compound, space group, system, method, remark, result
Na₂CaHfTe₄, P2/m, "(010)-plane biaxial strain: +2%, cell clamped out of plane", DFT (PBEsol), -, strain energy Es 5.040 meV/atom; half-trace of the in-plane stress tensor (compression negative) 1.298 GPa
In₃Ga₄Sb₃As₄, R3m, "(101̄0)-plane biaxial strain: -3%, cell clamped out of plane", PET-MAD-S 1.6 (machine-learned potential), -, strain energy Es 21.86 meV/atom; half-trace of the in-plane stress tensor (compression negative) -4.446 GPa
ZrCo2As2, P-3m1, on the lattice of ZrCo2P2, r2SCAN meta-GGA, "doubtful: the average over energy may be far from the value at the Fermi level itself, and can even change the other way", average DOS within approximately ±0.2 eV of the Fermi level 0.782 states/eV per atom
SiPd₂, I4/mmm, -, AM05, -, average DOS within approximately ±0.4 eV of the Fermi level 0.334 states/eV per atom